DFT results

Task: estimate the GGA-PBEsol result for In5NP3As [No. 160].
Answer: lowest ω_opt(Γ) (< 0 if imaginary) 32.78 cm^-1

Task: estimate the PET-MAD-S 1.6 (machine-learned potential) result for Pd2SnP [Pnma].
Answer: lowest ω_opt(Γ) (< 0 if imaginary) 41.97 cm^-1

Q: What does rVV10 give for Ag2TcBr6 [No. 148]?
A: The lowest ω_opt(Γ) (< 0 if imaginary) is 27.59 cm^-1.

Q: What does PET-OMat-S (machine-learned potential) give for SrNbIr [No. 129]?
A: The lowest ω_opt(Γ) (< 0 if imaginary) is 70.61 cm^-1.

Q: What does PET-OMat-S (machine-learned potential) give for YRh2GaSi [No. 129]?
A: The lowest ω_opt(Γ) (< 0 if imaginary) is 65.04 cm^-1.

Q: What does rigid-ion Morse (force field) give for MgZnSi2O6 [No. 15]?
A: The lowest ω_opt(Γ) (< 0 if imaginary) is 115.4 cm^-1.

Q: What does PET-MAD-S 1.6 (machine-learned potential) give for ZrTa5C6 [Cmmm]?
A: The lowest ω_opt(Γ) (< 0 if imaginary) is 72.75 cm^-1.

Q: What does MACE-MPA-0 (machine-learned potential) give for TiMnFeAl [No. 216]?
A: The lowest ω_opt(Γ) (< 0 if imaginary) is 205.2 cm^-1.